According to r2SCAN ΔSCF on r2SCAN+rVV10 geometries, a C atom (in C4H13N2Zr; bonded to 3 H and N; C-N 1.45 Å; one of 3 alike) of the adsorbed product of the step O-Zr(NMe2)3* → O-ZrH(NMe2)2* + MeN=CH2 (earlier: Zr(NMe2)4 binds at O-H and loses NMe2 as HNMe2) on low-cristobalite SiO$_2$ (101) facet terminated by single silanols at 4.9/nm² (θ = 0.61 nm⁻²) (remark: its lab check passed, but had no case like this; the product may have lower forms) has a core-level C 1s binding energy (from the vacuum level of the adsorbate-free surface, calibrated to one measured line) of 290.88 eV.